Within r2SCAN+rVV10, Pa1 Pu2 Te6 Tl3 (space group C2/m, monoclinic) is found to have a N_5s(E_F) of Te in states/(eV·Te atom) of 0.002 and a N_5p(E_F) of Te in states/(eV·Te atom) of 0.021.
Within r2SCAN+rVV10, Bi4 Pd4 Sr3 (space group Immm, orthorhombic) is found to have a N_4d(E_F) of Sr in states/(eV·Sr atom) of 0.32, a N_4d(E_F) of Pd in states/(eV·Pd atom) of 0.31, a N_6s(E_F) of Bi in states/(eV·Bi atom) of 0.042 and a N_6p(E_F) of Bi in states/(eV·Bi atom) of 0.58.